Calculated properties

Q: What does r2SCAN+rVV10 give for cluster of 4 Ta atoms on Ir(111) (lowest-energy non-flat-lying structure)?
A: The shortest Ta-Ta distance within the cluster is 2.60 Å, the shortest distance to a surface Ir atom is 2.52 Å, the net Bader charge on the cluster is 2.85 e, the net Hirshfeld spin moment on the cluster is 1.5 μB and the adhesion energy against the free cluster frozen in this shape (positive if bound) is 16.58 eV.

Task: estimate the r2SCAN+rVV10 result for Ta_2 on clean GaN(10-10) (lowest-energy non-flat-lying structure).
Answer: shortest Ta-Ta distance within the cluster 2.53 Å, shortest distance to a surface N atom 1.91 Å, net Bader charge on the cluster 1.22 e, net Hirshfeld spin moment on the cluster 3.1 μB and adhesion energy against the free cluster frozen in this shape (positive if bound) 5.45 eV

Task: estimate the r2SCAN+rVV10 result for Ta_5 on clean TiN(100) (lowest-energy non-flat-lying structure).
Answer: shortest Ta-Ta distance within the cluster 2.59 Å, shortest distance to a surface N atom 2.03 Å, net Bader charge on the cluster 0.86 e, net Hirshfeld spin moment on the cluster 1.5 μB and adhesion energy against the free cluster frozen in this shape (positive if bound) 11.02 eV

Task: estimate the r2SCAN+rVV10 result for Ta_4 on bare Si(100)-p(2×2) with tilted (buckled) dimers (lowest-energy non-flat-lying structure) (remark: may include a change of the surface itself; an atom lies within the surface).
Answer: shortest Ta-Ta distance within the cluster 2.52 Å, shortest distance to a surface Si atom 2.42 Å, net Bader charge on the cluster 2.36 e, net Hirshfeld spin moment on the cluster 0.0 μB and adhesion energy against the free cluster frozen in this shape (positive if bound) 14.70 eV

Task: estimate the r2SCAN+rVV10 result for a 4-atom Ta cluster on bare AlN(10-10) (lowest flat-lying form) (remark: the program warned about an electronic state; the flat form isn't level).
Answer: shortest Ta-Ta distance within the cluster 2.49 Å, shortest distance to a surface N atom 1.98 Å, net Bader charge on the cluster 1.11 e, net Hirshfeld spin moment on the cluster 0.7 μB and adhesion energy against the free cluster frozen in this shape (positive if bound) 13.69 eV

Task: estimate the r2SCAN+rVV10 result for Ta_5 on α-cristobalite SiO2(101) with 4.9 F/nm² (lowest-energy non-flat-lying structure) (remark: the program warned about an electronic state).
Answer: shortest Ta-Ta distance within the cluster 2.49 Å, shortest distance to a surface O atom 2.21 Å, net Bader charge on the cluster 1.29 e, net Hirshfeld spin moment on the cluster 1.0 μB and adhesion energy against the free cluster frozen in this shape (positive if bound) 2.54 eV

Q: What does r2SCAN+rVV10 give for cluster of 4 Ta atoms on Mo(110) (most stable isomer lying flat on the surface)?
A: The shortest Ta-Ta distance within the cluster is 2.74 Å, the shortest distance to a surface Mo atom is 2.53 Å, the net Bader charge on the cluster is 0.61 e, the net Hirshfeld spin moment on the cluster is 0.0 μB and the adhesion energy against the free cluster frozen in this shape (positive if bound) is 18.91 eV.

Task: estimate the r2SCAN+rVV10 result for Ta_5/ML-WSe2 (ML = monolayer) (lowest-energy non-flat-lying structure) (remark: the program warned about an electronic state).
Answer: shortest Ta-Ta distance within the cluster 2.47 Å, shortest distance to a surface Se atom 2.58 Å, net Bader charge on the cluster 1.52 e, net Hirshfeld spin moment on the cluster 0.7 μB and adhesion energy against the free cluster frozen in this shape (positive if bound) 3.42 eV

Task: estimate the r2SCAN+rVV10 result for a 6-atom Ta cluster on bare MgO(100) (lowest flat-lying form) (remark: the flat form isn't level).
Answer: shortest Ta-Ta distance within the cluster 2.31 Å, shortest distance to a surface O atom 2.07 Å, net Bader charge on the cluster -0.24 e, net Hirshfeld spin moment on the cluster 0.0 μB and adhesion energy against the free cluster frozen in this shape (positive if bound) 8.12 eV

Task: estimate the r2SCAN+rVV10 result for Ta_3/ML-MoS2 (ML = monolayer) (most stable isomer lying flat on the surface).
Answer: shortest Ta-Ta distance within the cluster 2.71 Å, shortest distance to a surface S atom 2.31 Å, net Bader charge on the cluster 2.58 e, net Hirshfeld spin moment on the cluster 0.6 μB and adhesion energy against the free cluster frozen in this shape (positive if bound) 7.18 eV

Q: What does r2SCAN+rVV10 give for a 5-atom Ta cluster on bare TaC(100) (lowest heaped or upright form)?
A: The shortest Ta-Ta distance within the cluster is 2.52 Å, the shortest distance to a surface C atom is 2.02 Å, the net Bader charge on the cluster is 1.51 e, the net Hirshfeld spin moment on the cluster is 0.0 μB and the adhesion energy against the free cluster frozen in this shape (positive if bound) is 18.14 eV.

Task: estimate the r2SCAN+rVV10 result for cluster of 6 Ta atoms on Ru(0001) (most stable isomer lying flat on the surface).
Answer: shortest Ta-Ta distance within the cluster 2.76 Å, shortest distance to a surface Ru atom 2.36 Å, net Bader charge on the cluster 3.70 e, net Hirshfeld spin moment on the cluster 0.3 μB and adhesion energy against the free cluster frozen in this shape (positive if bound) 29.98 eV

Task: estimate the r2SCAN+rVV10 result for a 3-atom Ta nanocluster on a single-layer 1T-HfS2 nanosheet (lowest-energy non-flat-lying structure).
Answer: shortest Ta-Ta distance within the cluster 2.53 Å, shortest distance to a surface S atom 2.37 Å, net Bader charge on the cluster 1.93 e, net Hirshfeld spin moment on the cluster 1.3 μB and adhesion energy against the free cluster frozen in this shape (positive if bound) 7.23 eV

Task: estimate the r2SCAN+rVV10 result for a 3-atom Ta cluster on Al(111) (lowest flat-lying form).
Answer: shortest Ta-Ta distance within the cluster 2.56 Å, shortest distance to a surface Al atom 2.64 Å, net Hirshfeld spin moment on the cluster 0.0 μB and adhesion energy against the free cluster frozen in this shape (positive if bound) 9.36 eV

Q: What does r2SCAN+rVV10 give for a 4-atom Ta cluster on monolayer h-BN (lowest heaped or upright form)?
A: The shortest Ta-Ta distance within the cluster is 2.53 Å, the shortest distance to a surface N atom is 2.30 Å, the net Bader charge on the cluster is 1.03 e, the net Hirshfeld spin moment on the cluster is 0.1 μB and the adhesion energy against the free cluster frozen in this shape (positive if bound) is 2.17 eV.

Task: estimate the r2SCAN+rVV10 result for Ta_3 on clean InP(110) (putative global minimum, including any reaction with the surface) (remark: may include a change of the surface itself; an atom lies within the surface; it reacts with the surface, and a lower structure may well be missing).
Answer: shortest Ta-Ta distance within the cluster 3.03 Å, shortest distance to a surface P atom 2.32 Å, net Bader charge on the cluster 4.06 e, net Hirshfeld spin moment on the cluster 0.4 μB and adhesion energy against the free cluster frozen in this shape (positive if bound) 18.14 eV

Task: estimate the r2SCAN+rVV10 result for a 6-atom Ta cluster on hydroxylated α-Al2O3(0001), with 15.3 bridging OH per nm² (lowest flat-lying form) (remark: may include a change of the surface itself; the flat form isn't level).
Answer: shortest Ta-Ta distance within the cluster 2.34 Å, shortest distance to a surface O atom 2.18 Å, net Bader charge on the cluster 0.56 e, net Hirshfeld spin moment on the cluster 0.1 μB and adhesion energy against the free cluster frozen in this shape (positive if bound) 4.68 eV

Task: estimate the r2SCAN+rVV10 result for cluster of 5 Ta atoms on Cu(100) (most stable isomer lying flat on the surface).
Answer: shortest Ta-Ta distance within the cluster 2.50 Å, shortest distance to a surface Cu atom 2.46 Å, net Bader charge on the cluster 1.75 e, net Hirshfeld spin moment on the cluster 1.4 μB and adhesion energy against the free cluster frozen in this shape (positive if bound) 14.24 eV